{"formula": "vacant O site near the boundary between non-crystalline Al2O3 and non-crystalline SiO2", "case": "layer: amorphous Al2O3, distance from interface 1: 2.6 Å, bonded atoms: 3 Al", "xc": "HSE", "remark": "one site in one model; a metastable level; the glass itself may hold the carrier; not converged with the cell's size; this method missed its lab check", "-1/-2 CTL referenced to the VBM of amorphous Al2O3 [eV]": 4.93, "trap depth below the conduction band of amorphous Al2O3, -1/-2 transition [eV]": 0.51, "-1/-2 CTL referenced to the VBM of amorphous SiO2 [eV]": 5.44, "trap depth below the conduction band of amorphous SiO2, -1/-2 transition [eV]": 2.03}